Computed values

With PET-OMAD-S (machine-learned potential), we obtain for Ga2 Li1 Sc2 (P4/mbm, tetragonal) a mean atomic volume of 18.7 Å³ per atom.
Calculations on the (010) surface of La3Al4Ge2 (C2/m) (8.6 Å film) with v2-sregTM yield a calculated E_gap of 0.00 eV.
With PET-OMat-S (machine-learned potential), we obtain for Al5 Cr1 V3 (Imm2, orthorhombic) (remark: doubtful: the cell and its end members may not have kept one structure) an enthalpy of mixing ΔH_mix from the I4/mmm end members V4Al5 and Cr4Al5 of 8.542 meV/atom.
With r2SCAN, we obtain for a (10-10)-oriented surface of lithium selenoindate (R-3m, rhombohedral) (9.0 Å thin film) (remark: doubtful: it includes the strain energy of another functional's geometry) a surface energy γ of 0.89 J/m^2.
With PET-OMat-S (machine-learned potential), we obtain for Co4 Fe4 Ge3 Si1 (Pm, monoclinic) a mean atomic volume of 11.7 Å³ per atom.
Calculations on Pb5 Ru1 Sn3 (Amm2, orthorhombic) with PBEsol (remark: doubtful: the cell and its end members may not have kept one structure) yield an enthalpy of mixing ΔH_mix from the P-62m end members RuSn8 and RuPb8 of 18.11 meV/atom.
With PBEsol, we obtain for a (010)-oriented surface of Cr1 Ir1 Ni1 (P2_1/m, monoclinic) (4.2 Å thin film) a surface energy γ of 2.67 J/m^2.
Calculations on a neutral Ba vacancy in BaTiO3 (Amm2) (30-atom cell, from the pure elements) with PBEsol (remark: doubtful) yield an E_f of 9.15 eV.